## HfSn2S6 (R-3)
rVV10 results
bulk modulus: 35 GPa

## tetragonal ordered W<sub>0.375</sub>Mo<sub>0.625</sub> (No. 99)
EAM (force field) results
bulk modulus: 284 GPa

## BAl2P2As (P3m1)
GGA-PBEsol results
bulk modulus: 92 GPa

## trigonal PbFe<sub>2</sub>Sr<sub>3</sub>O<sub>9</sub> (No. 164)
GGA-PBEsol results
remark: doubtful: it relaxed to a cell whose proportions differ from the given one's by over 8%
bulk modulus: 78 GPa

## rhombohedral InHf<sub>2</sub>N (No. 160)
GGA-PBEsol results
bulk modulus: 155 GPa

## V2W3C5 (Amm2)
GGA-PBEsol results
bulk modulus: 357 GPa

## tetragonal ordered YP<sub>0.5</sub>Sb<sub>0.5</sub> (No. 123)
MACE-MPA-0 (machine-learned potential) results
bulk modulus: 70 GPa

## GaAl2As2Sb (Imm2)
GGA-PBEsol results
bulk modulus: 65 GPa

## cubic Ru<sub>2</sub>TaZr (No. 225)
MACE-MPA-0 (machine-learned potential) results
bulk modulus: 188 GPa

## rhombohedral ordered Cd<sub>0.4</sub>Hg<sub>0.2</sub>Zn<sub>0.4</sub>Se (No. 160)
PET-OMAD-S+D3(BJ) (machine-learned potential) results
bulk modulus: 59 GPa

## InAu2Sb (R-3m)
PET-OMAD-S (machine-learned potential) results
bulk modulus: 81 GPa

## AgCu2PSe4 (I-42m)
GGA-PBEsol results
bulk modulus: 70 GPa

## rhombohedral ordered SrS<sub>0.5</sub>Se<sub>0.5</sub> (No. 166)
GGA-PBEsol results
bulk modulus: 49 GPa

## cubic ordered Cd<sub>0.25</sub>Zn<sub>0.75</sub>O (No. 215)
PET-OMAD-S (machine-learned potential) results
bulk modulus: 132 GPa

## monoclinic TaBiPbBaO<sub>6</sub> (No. 8)
GGA-PBEsol results
bulk modulus: 109 GPa

## cubic Nb<sub>3</sub>Ti (No. 225)
DFT-LDA results
bulk modulus: 170 GPa

## monoclinic CuZnCa<sub>4</sub>O<sub>6</sub> (No. 12)
SevenNet-l3i5 (machine-learned potential) results
bulk modulus: 103 GPa

## tetragonal Cd<sub>2</sub>AsI (No. 122)
PET-OMAD-S (machine-learned potential) results
bulk modulus: 32 GPa

## hexagonal AuCaAs (No. 186)
GGA-PBEsol results
bulk modulus: 64 GPa

## monoclinic ordered ZnPbAs<sub>0.5</sub>PSb<sub>0.5</sub> (No. 5)
PET-MAD-S 1.6 (machine-learned potential) results
bulk modulus: 55 GPa

## tetragonal ZnPd<sub>3</sub>Ag<sub>2</sub> (No. 123)
GGA-PBEsol results
bulk modulus: 158 GPa

## monoclinic VTi (No. 11)
GGA-PBEsol results
bulk modulus: 144 GPa

## tetragonal AgSbAs<sub>2</sub> (No. 122)
GGA-PBEsol results
bulk modulus: 59 GPa

## rhombohedral CuCNSe (No. 160)
PET-OMAD-S (machine-learned potential) results
bulk modulus: 46 GPa